the gas-phase dissociative ionization e⁻ + CrO2(NH2)2 → CrO2(NH2) + NH2⁺ + 2 e⁻
functional: B2GP-PLYP-D3(BJ)//ωB97X-D3(BJ)
remark: not checked against measurements; the double hybrid and the other functionals disagree; a structure keeps a stray imaginary mode; spin-contaminated
thermodynamic threshold (T = 0 K): 15.99 eV

α-calcium fluoride, arsenic interstitial (As_{i})
functional: DFT (r2SCAN)
remark: this charge state isn't settled
nearest-neighbour As–F distance, charge state +4: 1.82 Å
nearest-neighbour As–F distance, charge state +3: 1.89 Å
nearest-neighbour As–F distance, charge state +2: 2.00 Å
nearest-neighbour As–F distance, charge state +1: 2.06 Å
nearest-neighbour As–F distance, charge state 0: 2.05 Å
nearest-neighbour As–F distance, charge state -1: 2.11 Å

amorphous carbon-doped silicon oxide (SiCOH) with a methyl/Si molar ratio of two thirds (represented by Si27C18O45H54), reaction Si-O + HBr → Si-Br + H-O of one molecule with one Si-O bond, at one 1.64 Å bond picked for a low product, with the attacked Si bonded to 3 O and 1 C, and the leaving O to 2 Si at an angle of 134° to the bond, before the molecule comes
functional: r2SCAN+rVV10
remark: the glass is a bond-switching model
Bader charge on the attacked Si atom: 3.15 e
partial charge (Bader) on the leaving O: -1.64 e

H-doped Σ13 (320)[001] symmetric tilt grain boundary in fcc Cu, Γ = 1/0.69 atoms/nm²
functional: DFT (PBEsol)
remark: the same calculation in r2SCAN missed its lab check
segregation energy at the most stable site, relative to an interstitial site in bulk Cu (negative = favorable segregation): -0.25 eV

pristine RuAl(110), Ru atom (bonded to 6 C, and to Al of the surface) of intact adsorbed (benzene)(1,3-cyclohexadiene)ruthenium, adsorbed at an areal density of 1.00/nm²
functional: r2SCAN ΔSCF on r2SCAN+rVV10 geometries
remark: not checked against measurements; partly dissociated, with a bond stretched by over 18%; at best metastable, as a reacted form is lower; less sure for a transition metal in a compound
core-level Ru 3d5/2 binding-energy shift (relative to Ru bonded to 10 C in gaseous Ru(C6H6)(chd), after adding the adsorbate-free surface's work function): -0.50 eV
initial-state part of the Ru 3d5/2 shift (relative to Ru bonded to 10 C in gaseous Ru(C6H6)(chd), after adding the adsorbate-free surface's work function): 1.97 eV
final-state (screening) part of the Ru 3d5/2 shift (relative to Ru bonded to 10 C in gaseous Ru(C6H6)(chd), after adding the adsorbate-free surface's work function): -2.47 eV

hydroxylated α-Al2O3(0001), with 15.3 bridging OH per nm², reaction O-H* + O-ZrCl3* → (O)2ZrCl2* + HCl (later ligand exchange; following O-H* + ZrCl4 → O-ZrCl3* + HCl; the grafted Zr is bonded to one O and two OH of the surface), 1.37 nm² cell
functional: HSE06-D3(BJ)//r2SCAN+rVV10
remark: r2SCAN+rVV10 missed its lab check on barriers; other bonds change too
barrier height: 1.65 eV
reverse activation barrier with an intermediate as starting state: 0.68 eV
energetic span of the reaction path, desorption included (largest rise from any state to a later one): 2.02 eV

Co4 adsorbed on single-layer 1T-HfS2, prior to any reaction with the substrate
functional: r2SCAN+rVV10
remark: this method missed its lab check; the flat form isn't level
energy of the heaped or upright form less the flat-lying form: 1.11 eV

3C-silicon carbide (F-43m), substitutional nickel impurity at the carbon site (Ni_{C}), defect charge q = 0, n_def = 1 × 10^20 cm^-3, T = 300 K, RTA solution
functional: r2SCAN + T-matrix and Boltzmann transport
remark: this method missed its lab check; may not be converged in the phonon mesh
frequency below which phonons carry 50% of the heat: 1.9 THz
Λ_ph at 50% cumulative κ_ph: 1400 nm